DFT results

AlSc2In in #47, on the lattice of MgSc2In | HSE12s (remark: without LO-TO splitting) | ω_max(Γ): 233 cm-1